crystal, case, functional, remark, P 2p3/2 binding energy shift relative to P bonded to 3 Cl in gas-phase PCl3 [eV]
"OH-terminated m-HfO2(-111) (terminal OH: 2.3 nm⁻², bridging OH: 2.3 nm⁻²)", "P atom (in Cl2P; bonded to 2 Cl, and to O of the surface) of reacted PCl3 (split into Cl2P (on Hf and O) and Cl (on Hf)), 0.76 nm⁻² coverage", PBEsol ΔSCF on r2SCAN+rVV10 geometries, not checked against measurements; other products may be lower, -2.05